Calculated properties

With ωB97M-V/SMD//B3LYP-D4, we obtain for Si(GeH3)3-H + H2O2 + HCl in water, oxidation at the Si-H bond (cluster model of SiGe) (extra explicit H2O: 3, etchant: 1 M and preassociated, oxidation: single-step) (remark: this method missed its lab check; probably too high, as this functional overestimates saddles with a long O-O bond) a Gibbs free energy barrier at 25 °C (largest rise from the reactants or any preceding minimum) of 138.5 kJ mol⁻¹ and a log₁₀(k_TST/s⁻¹) per bond (25 °C, [preassociated etchant] = 1 M) of -11.5.

Calculations on a pair made of a zinc substitutional on indium and a zirconium substitutional on indium in bixbyite In2O3 (most favourable atomic arrangement for each defect charge) with DD-r2SCAN (remark: the pair may not be bound; the supercell may bias an open shell's anisotropy; not checked against measurements) yield a lowest eigenvalue of the elastic dipole tensor in charge state +2, with the Fermi level at the VBM (positive for lattice expansion) of -2.6 eV, a median eigenvalue of P_ij for q = +2 and E_F = E_v (positive = lattice expansion) of -0.8 eV and a largest principal value of the elastic dipole tensor in charge state +2 with the Fermi level at the VBM (positive for lattice expansion) of 2.2 eV.

Calculations on an O atom (bonded to 3 Ga; 2.41 Å from the defect) at an O vacancy holding one H (charge -1; as H on metal; the missing O was bonded to 3 Ga; nearest metals Ga at 1.5 Å, Ga at 1.7 Å, Ga at 2.0 Å, Ga at 3.1 Å and Ga at 3.3 Å) in non-crystalline Ga2O3 with HSE06 on r2SCAN geometries (remark: such values missed their lab check; a learned potential made the glass; metals trap two of the electrons; the sign means little, as η is near 1) yield an electric quadrupole coupling constant C_Q of the O-17 nucleus of 4.21 MHz.

With rev-vdW-DF2, we obtain for the band of the wag of CH2 bonded to three Mo (one mode per cell) at the reacting site after the step Me* → CH2* + H* (earlier: Me is adsorbed alone) on clean Mo(110) (1.1 nm² surface cell) (remark: such values missed their lab check in r2SCAN+rVV10; the product may have lower forms) a band position (harmonic approximation) of 639 1/cm.

Calculations on the band of the antisymmetric deformation of GeH3 bonded to Ge (2 modes per cell) at the reacting site after the step Ge2H6(g) → Ge2H5* + H* (at two bonded surface atoms (bare Si and bare Si)) on otherwise H-covered Si(110) (1.3 nm² cell) with r2SCAN+rVV10 (remark: not checked against measurements; the product may have lower forms) yield an absolute IR intensity A per cell (E-field perpendicular to the surface) of 22 km/mol.

Calculations on an isolated Pd adatom at a close-packed step edge of Ag(100) with r2SCAN+rVV10 (remark: this method missed its lab check on barriers) yield a terrace hopping barrier, upper terrace of 0.830 eV, an E_d for hopping along the lower side of the step edge of 0.462 eV, a barrier for adatom descent by rolling over the step edge, from the upper-edge site of 1.173 eV, an Ehrlich–Schwoebel barrier for hopping (step-descent saddle energy minus terrace saddle energy) of 0.336 eV, a push-out barrier for step descent, from the upper edge of 0.426 eV and an Ehrlich-Schwoebel (ES) barrier, exchange mechanism, as descent saddle minus terrace saddle of -0.411 eV.

Calculations on Be_Si at the Si core of the basal-plane 30° Shockley partial dislocation in SiC [P63mc] (4H polytype, Burgers vector 1/3⟨1-100⟩, line along ⟨11-20⟩, glide plane (0001), core structure: glide set, with its core atoms paired along the line, one defect per 12.3 Å of line) with r²SCAN (remark: this method missed its lab check in Si) yield a dislocation binding energy for a Fermi level 0.44 eV above the valence band maximum, positive if attractive of 3.28 eV and a dislocation binding energy for a Fermi level 2.44 eV above the valence band maximum, positive if attractive of 0.32 eV.

With r²SCAN, we obtain for a Zn atom (bonded to 4 O; 2.57 Å from the defect) at interstitial H (charge +1; as a hydroxyl; nearest metals Zn at 2.4 Å, Zn at 2.6 Å, Zn at 2.6 Å, Zn at 2.8 Å and Zn at 2.9 Å) in amorphous In-Zn oxide (In:Zn = 1:5) (remark: not checked against measurements; a learned potential made the glass; includes a lasting rearrangement of the glass; without the cell's charged background, about 0.2 eV higher per unit of positive charge; with the core hole its sign may differ) an initial-state chemical shift of the Zn 1s binding energy from its mean in the defect-free film of -0.28 eV and an initial-state zinc 1s core-electron binding energy minus that of the same atom without the defect of -0.01 eV.

Calculations on CHC(O)CHCC* on Al/Ru-terminated RuAl(110) with rev-vdW-DF2 yield a d_min(C–Ru), adsorbate C to surface Ru of 1.97 Å, a d_min(C–Al), adsorbate C to surface Al of 2.15 Å, a d_min(O–Al), adsorbate O to surface Al of 1.85 Å, a d_min(O–Ru), adsorbate O to surface Ru of 2.27 Å, a longest carbon-carbon bond length in the adsorbate of 1.46 Å and a longest intra-adsorbate C-H bond length of 1.10 Å.

With HISS, we obtain for silver at an interstitial site in corundum (Al2O3) (spin magnetic moments of 1 and 0 μB in charge states +2 and +1, respectively) (remark: the same atoms are lower as another defect; from an extrapolated curve; such barriers missed their lab check, and real ones can be far lower) a classical hole-capture energy barrier from the crossing of the configuration-coordinate curves, initial charge +1 of 0.24 eV.

Calculations on a Ga atom (bonded to 4 O; to 5 O without the defect; 2.57 Å from the defect) at an O vacancy (charge 0; the missing O was bonded to 1 In and 2 Ga; nearest metals Ga at 1.8 Å, In at 1.8 Å, Ga at 2.6 Å, Ga at 3.3 Å and Ga at 3.3 Å) in a-In–Ga–Zn–O with cation ratio In:Ga:Zn = 1:4:1 with HSE06 on r2SCAN geometries (remark: such values missed their lab check; a learned potential made the glass; the sign means little, as η is near 1) yield a ⁷¹Ga quadrupole coupling C_Q (eQV_zz/h) of 14.3 MHz.

Calculations on the band of the antisymmetric C-H stretch of CH3 bonded to In (4 modes per cell) at the reacting site after the step O-H* + InMe3 → O-InMe2* + CH4 on HfO2(-111) (monoclinic, hydroxylated, terminal OH 2.3/nm², bridging OH 2.3/nm²) (1.3 nm² surface cell) with r2SCAN+rVV10 (remark: the product may have lower forms) yield an avg. bond length (stretching bonds) of 1.092 Å.

Calculations on the scission by aqueous HF2⁻ of the Hf–N bond in a Hf(OH)3-NHHf(OH)3 cluster modeling the oxidized surface of hafnium nitride (explicit solvation by 3 further H2O, 1 mol dm⁻³ etchant, mechanism in which the metal first coordinates the new ligand) with ωB97M-V/SMD//B3LYP-D4 (remark: this method missed its lab check; includes the metal's uptake of water; the metal may hold too few waters; forms with a further bridge, which can be much lower, were left out) yield a Gibbs free energy of the first intermediate (bond intact, new non-water ligand on the metal) relative to the separated reactants at 25 °C of -206.0 kJ mol⁻¹, a relative free energy of TS2 at 25 °C (Hf-F bond formation, separated reactants taken as zero) of -178.2 kJ mol⁻¹, a Gibbs free energy of the second intermediate (bond intact, new non-water ligand on the metal) relative to the separated reactants at 25 °C of -248.2 kJ mol⁻¹ and a relative free energy of the product complex (PC) at 25 °C, with the sum of the isolated reactants set to zero of -302.0 kJ mol⁻¹.

Calculations on H at an interstitial site in amorphous In-W-Zn oxide (In:W:Zn = 3:1:2 at. ratio) (N = 155 atoms, sample 6) with HSE06 + transition-state theory with r2SCAN prefactors (remark: a learned potential made the glass; the activation energy is too high, to judge by measurements on In-Ga-Zn oxides) yield an E_a(D) of the defect (q = +1, 100–400 °C) of 1.16 eV and a log10 of the pre-exponential factor of the diffusion coefficient in cm²/s, q = +1, from 100 to 400 °C of -1.3.

With r²SCAN, we obtain for a pair made of an iron substitutional on gallium and a germanium substitutional on gallium in hexagonal GaN (most favourable atomic arrangement for each defect charge) (remark: its two charges lie on unlike sites or axes; not checked against measurements) a transition level ε(0/+) measured from the VBM of 1.96 eV, a ∂(ε(+1/0) − E_VBM)/∂P of 9 meV/GPa and a pressure coefficient of the energy separation from the (+1/0) level up to the CBM of 27 meV/GPa.

Calculations on the reaction Rh(Me-amd)(CO)2* → Rh(Me-amd)(CO)* + CO* on Rh(111) precovered with 6.4 CH3 per nm² (1.57 nm² cell, Me-amd: N,N'-dimethylacetamidinate) with rev-vdW-DF2 (remark: this method missed its lab check on clean surfaces' barriers; the saddle has no imaginary mode on a rigid slab) yield a transition-state energy relative to the adsorbed reactant of 0.13 eV and a difference in gas-referenced transition-state energy between the covered and clean surfaces (covered − clean) of 1.00 eV.